DFT results

Q: What does LAK give for a neutral Hf-on-Zr antisite in Ba3HfZr2O9 [P2/m] (30-atom cell, from the pure elements) (remark: doubtful: it includes the strain energy of another functional's geometry)?
A: The E_f is -0.6 eV.